| Crystal | Case | Theory | Remark | Shortest O–Hf bond length [Å] | Longest O-Hf bond distance [Å] |
|---|---|---|---|---|---|
| pristine monoclinic HfO2(001) | surface O atom (bonded to 4 Hf; 2.6 Å below the surface's top heavy atom; one of 4 alike) | r²SCAN+rVV10 | the surface is metastable, as it has a lower form | 2.06 | 2.52 |